Simulation summary

## Ta2AsP in Imm2, (010) surface, 3.4 Å film
DFT (PBE) results
average nearest-neighbor distance ⟨d$_{NN}$⟩: 2.462 Å
film thickness t from the outermost nuclear positions: 4.805 Å
shortest interatomic distance: 2.423 Å

## sodium bismuth sulfide (NaBiS$_{2}$) in R-3m, No. 166, (11-20)-oriented surface, film thickness 16.1 Å
DFT (PBEsol) results
E$_{vac}$ − E$_{CBM}$: 3.4 eV